Calculated properties

[r2SCAN] ScGe (Cmcm), -0.8% biaxial strain in the (001) plane: longest distance from Sc to its first shell of neighbours = 3.013 Å, strain normal to the (001) plane = 0.446 %
[r2SCAN] ScGe2 (Cmcm): longest distance from Sc to its first shell of neighbours = 3.073 Å
[r2SCAN] Sc2S2Se (Immm, orthorhombic), +2% strain applied along the [001] axis: longest distance from Sc to its first shell of neighbours = 2.714 Å, mean transverse strain = -0.342 %
[r2SCAN] Sc2InGaN4 (Cmmm), +3.6% biaxial strain in the (100) plane: longest distance from Sc to its first shell of neighbours = 2.357 Å, strain normal to the (100) plane = -1.420 %
[r2SCAN] Sc2Se2Te (Immm, orthorhombic): longest distance from Sc to its first shell of neighbours = 2.913 Å
[r2SCAN] YScC (P2/m, monoclinic), +2.4% strain applied along the [010] axis: longest distance from Sc to its first shell of neighbours = 2.344 Å, mean transverse strain = -0.567 %
[r2SCAN+D3(BJ)] ScSbSe3 (P21/m, monoclinic), +2% strain applied along the [100] axis: longest distance from Sc to its first shell of neighbours = 2.841 Å, mean transverse strain = -0.579 %
[HSE06] ScGaN2 (Cm, monoclinic), +2% strain applied along the [010] axis: longest distance from Sc to its first shell of neighbours = 2.190 Å, mean transverse strain = -0.687 %